DFT results

DFT (r2SCAN) predicts that the (111) surface plane of AuCu3-type YPd3 (9.4 Å film) has a specific surface energy of 1.51 J m-2.
hybrid DFT (HSE06) gives the (100) surface of Ni7GaP2 (space group I4/mmm) (7.2 Å film) a vacuum work function of 4.68 eV.
DFT (PBEsol) gives the (11-20) surface plane of rhombohedral SrNiCu2 (space group No. 160) (6.2 Å film) a near-Fermi-level density of states (DOS, window half-width ≈ 0.2 eV) of 0.633 states/eV per atom.
DFT (r2SCAN) predicts that trigonal Sc9Ga3O2 (space group No. 164) has an a-axis lattice constant of 6.159 angstrom and a c-axis lattice parameter of 7.562 angstrom.
r2SCAN+rVV10 gives rhombohedral BaPdNiZn (space group No. 160) a volume per atom of 21.9 Å^3/atom.
PET-MAD-S 1.6 (machine-learned potential) predicts that Ca3MgC6 (space group Pm) has a volume per atom of 15.8 Å^3/atom.
DFT (PBEsol) predicts that the (0001) surface plane of trigonal Pt2AuTe3 (space group No. 164) (10.2 Å film) has a vacuum work function of 4.85 eV.
DFT (r2SCAN) predicts that the (010) surface plane of orthorhombic Mg2Y2Cu (space group No. 72) (13.5 Å film) has a vacuum work function of 2.91 eV.
TM predicts that Ca2AgZn5 (space group P21/m) has a near-Fermi-level density of states (DOS, window half-width ≈ 0.4 eV) of 0.473 states/eV per atom.
DFT (PBEsol) predicts that the neutral Se vacancy (VSe) in tetragonal AgCu2SnSe4 (space group No. 121) (32-atom cell, from the pure elements) has an E_f of 1.58 eV.
GW (G0W0 from r2SCAN) predicts that tetragonal AgLiCdSiSe4 (space group No. 82) has a computed energy band gap of 2.28 eV.
RS-DDH predicts that the neutral N vacancy (VN) (next to 3 In and 3 Sc) in rhombohedral ScIn2AlN4 (space group No. 166) (32-atom cell) (remark: doubtful) has a total magnetization of the cell of 0.500 Bohr magnetons and a maximum local spin moment of 0.052 Bohr magnetons.
r2SCAN+rVV10 predicts that Rb substituting for Cs in CsK2CoO2 (space group I4/mmm) (1 in 5) has a total magnetization of the cell of 10 Bohr magnetons and a maximum local spin moment of 1.753 Bohr magnetons.
DFT (PBEsol) predicts that a neutral Al-on-Sc antisite in Sc2AuAl3 (space group R-3m) (24-atom cell, from the pure elements) has an E_f of 1.62 eV.
rVV10 predicts that orthorhombic ScSeCl (space group No. 59) (remark: without LO-TO splitting) has a highest optical phonon frequency at Γ of 307 cm⁻¹.
DFT (PBEsol) gives orthorhombic NiRu2Si2 (space group No. 51) a heat of formation of -0.35 eV per atom.